First-principles data

When Co2VMg (P4/mmm) is calculated with PET-OMat-S (machine-learned potential), the lowest zone-center optical phonon frequency (negative if imaginary) is 152.0 cm⁻¹.

When BiAgAuSe3 (P21/m) is calculated with DFT-PBEsol, the lowest zone-center optical phonon frequency (negative if imaginary) is 16.95 cm⁻¹.

We ran PET-MAD-S 1.6 (machine-learned potential) on TaNbSn (I4mm) and found that its lowest zone-center optical phonon frequency (negative if imaginary) is 130.8 cm⁻¹.

When Ti3Bi (I4/mcm) is calculated with PET-OMAD-S (machine-learned potential), the lowest zone-center optical phonon frequency (negative if imaginary) is 61.04 cm⁻¹.

When Pt6Ni5Si (Cmmm) is calculated with DFT-PBEsol, the lowest zone-center optical phonon frequency (negative if imaginary) is 67.63 cm⁻¹.

We ran PET-OMat-S (machine-learned potential) on Ag2CdSiS3Te (Cm) and found that its lowest zone-center optical phonon frequency (negative if imaginary) is 33.71 cm⁻¹.

We ran PET-OMAD-S (machine-learned potential) on Cd4ZnTe5 (I-4) and found that its lowest zone-center optical phonon frequency (negative if imaginary) is 42.80 cm⁻¹.

We ran PET-MAD-S 1.6 (machine-learned potential) on CaScSe2 (P4/nmm) and found that its lowest zone-center optical phonon frequency (negative if imaginary) is 57.58 cm⁻¹.

When Al2Ag2La (P4/nmm) is calculated with PET-MAD-S 1.6 (machine-learned potential), the lowest zone-center optical phonon frequency (negative if imaginary) is 65.00 cm⁻¹.

When In2Au3Pt (C2/m) is calculated with PET-OMAD-S (machine-learned potential) (remark: doubtful: it relaxed to a cell whose proportions differ from the given one's by over 8%), the lowest zone-center optical phonon frequency (negative if imaginary) is 32.61 cm⁻¹.

When V2Se3 (Cm) is calculated with DFT-r2SCAN, the lowest zone-center optical phonon frequency (negative if imaginary) is 84.22 cm⁻¹.

We ran SevenNet-l3i5 (machine-learned potential) on ordered Hf0.5Ti0.5S2 (P21) and found that its lowest zone-center optical phonon frequency (negative if imaginary) is 79.41 cm⁻¹.

We ran SevenNet-0 (machine-learned potential) on Sr2Ti2AsSbOF2 (I4mm) and found that its lowest zone-center optical phonon frequency (negative if imaginary) is 68.87 cm⁻¹.

We ran DFT-PBEsol on MoVTa (P4/nmm) and found that its lowest zone-center optical phonon frequency (negative if imaginary) is 51.71 cm⁻¹.

When SnInI3 (C2/m) is calculated with PET-OMAD-S+D3(BJ) (machine-learned potential) (remark: doubtful: it relaxed to a cell whose proportions differ from the given one's by over 8%), the lowest zone-center optical phonon frequency (negative if imaginary) is 23.66 cm⁻¹.

When IrV2WO8 (Imm2) is calculated with DFT-r2SCAN (remark: doubtful), the lowest zone-center optical phonon frequency (negative if imaginary) is 106.7 cm⁻¹.

We ran DFT-PBEsol on Ga2Zn3Ag2 (C2/m) (remark: doubtful: it relaxed to a cell whose proportions differ from the given one's by over 8%) and found that its lowest zone-center optical phonon frequency (negative if imaginary) is 75.61 cm⁻¹.

When Zn4Ba3Ge2 (C2/m) is calculated with DFT-PBEsol, the lowest zone-center optical phonon frequency (negative if imaginary) is 51.79 cm⁻¹.

When Ta3Nb2VC6 (C2/m) is calculated with PET-OMat-S (machine-learned potential), the lowest zone-center optical phonon frequency (negative if imaginary) is -76.00 cm⁻¹.

We ran Stillinger-Weber (force field) on ordered ZnS0.2Se0.4Te0.4 (Cm) and found that its lowest zone-center optical phonon frequency (negative if imaginary) is 77.38 cm⁻¹.

When LaYAgAl (P4mm) is calculated with SevenNet-0 (machine-learned potential), the lowest zone-center optical phonon frequency (negative if imaginary) is 57.78 cm⁻¹.

We ran DFT-PBEsol on ZnAgAuPt (P4mm) and found that its lowest zone-center optical phonon frequency (negative if imaginary) is 63.00 cm⁻¹.

We ran DFT-PBEsol on HgIn4Te3 (P2/c) and found that its lowest zone-center optical phonon frequency (negative if imaginary) is 23.99 cm⁻¹.

When CuCoTi2 (P4mm) is calculated with EAM (force field), the lowest zone-center optical phonon frequency (negative if imaginary) is 173.3 cm⁻¹.